Simulation summary

beta-silicon nitride, As_Si, spin state with total moment 0 μB for defect charge -1 and 1 μB for defect charge -2
functional: DD-r2SCAN
remark: it has rearranged away from the named sites; one charge is never the lowest (negative U); such values missed their lab check
structural relaxation energy of the q = -1 state from the atomic positions of the q = -2 state: 1.87 eV
S (q = -1, from the q = -2 geometry): 36
effective harmonic phonon energy of the q = -1 potential energy curve in the -1/-2 configuration coordinate diagram: 49 meV
structural relaxation energy of the q = -2 state from the atomic positions of the q = -1 state: 1.54 eV
S (q = -2, from the q = -1 geometry): 48
effective harmonic phonon energy of the q = -2 potential energy curve in the -1/-2 configuration coordinate diagram: 29 meV

clean TiN(100), reaction [C2H3O2]* + Ru(chd)(CO)3 → [C2H3O2]Ru(chd)(CO)2* + CO (Ru(chd)(CO)3 = tricarbonyl(1,3-cyclohexadiene)ruthenium) at a full inhibitor layer of acetic acid (bound by AcOH → C2H3O2* + ½ H2; 5.6 per nm²), less one molecule per cell,, cell footprint 1.78 nm², gas pressure set to 10 Pa
functional: transition-state theory on optB88-vdW//r2SCAN+rVV10
remark: not checked against measurements; from a constrained structure, not a true saddle; its electronic state is in doubt; with estimated vibrations
lg(k/s⁻¹) for the reaction starting from the adsorbed state, 250 °C: -19.9

the product complex of the gas-phase ligand exchange ZnCl2 + Al(C2H5)3 → Zn(C2H5)Cl + Al(C2H5)2Cl, singlet
functional: ωB97M-V//ωB97X-D3(BJ)
remark: not checked against measurements
enthalpy change from the free reactants at 298 K: -160.3 kJ mol⁻¹

InGaZnO4 (IGZO) (P2/m, No. 10), Zn_Ga–V_O pair, cation-ordered cell, O site with 2 Ga + 2 Zn neighbours and average bond length 1.99 Å, M = 1 μB at charge 0, M = 0 μB at charge -1
functional: HSE06
remark: one charge is never the lowest (negative U)
(0/1-) acceptor level above the valence band: 2.86 eV
(0/1-) acceptor level below the conduction band: 0.16 eV